First-principles data

[HSE06 hybrid DFT] trigonal Ba-Y-Cu-Sn compound BaYCu₂Sn₂ (P3̄m1, No. 164) (remark: doubtful: it includes the strain energy of another functional's geometry): E_form = -0.62 eV per atom
[MEAM (force field)] FeCoNi6 (Cmcm), +0.5% biaxial strain in the (010) plane: mean atomic volume = 11.2 Å^3/atom
[PET-OMat-S (machine-learned potential)] cubic W-Cu compound WCu₃ (Fm3̄m, No. 225), -3.6% biaxial strain parallel to (001): strain-induced change in total energy = 5.201 meV/atom, average in-plane stress (σxx + σyy)/2 (tensile > 0) = -1.290 GPa
[HSE06 hybrid DFT] orthorhombic La₂AsSe (Fmmm, No. 69) (remark: doubtful: it includes the strain energy of another functional's geometry): E_form = -2.07 eV per atom
[rev-vdW-DF2] monoclinic bismuth tantalum sulfide (BiTaS₄) (C2/m, No. 12): calculated band gap Eg = 0.00 eV
[r2SCAN meta-GGA] La2Pd (R-3m) (remark: doubtful: it relaxed to a cell whose proportions differ from the given one's by over 8%): calculated band gap Eg = 0.00 eV
[DFT (PBEsol)] orthorhombic LaInO3 (Pnma), +2.4% biaxial strain in the (001) plane (remark: doubtful): harmonic mean of the directional hole effective masses = 1.194 m₀
[SOGGA] CoPt4Cu3 (I4/mmm): E_form = -0.09 eV per atom
[EAM (force field)] orthorhombic W-Mo compound WMo₁₁ (Immm, No. 71), under +1.8% shear between [001] and [010]: strain-induced change in total energy = 1.845 meV/atom, shearing stress (τ) = 2.098 GPa
[HSE06 hybrid DFT] rhombohedral Ba-Ag-Ga compound BaAg₂Ga (R3̄m, No. 166) (remark: doubtful: it includes the strain energy of another functional's geometry): E_form = -0.26 eV per atom
[SevenNet-l3i5 (machine-learned potential)] tetragonal Cd-Sc-Zr compound CdSc₂Zr (P4/mmm, No. 123): bulk modulus B0 = 51 GPa
[rev-vdW-DF2] orthorhombic trifluoroiodomethane (CIF₃) (Cmc2₁, No. 36), -0.75% biaxial strain parallel to (010): strain-induced change in total energy = 0.141 meV/atom, average in-plane stress (σxx + σyy)/2 (tensile > 0) = -0.102 GPa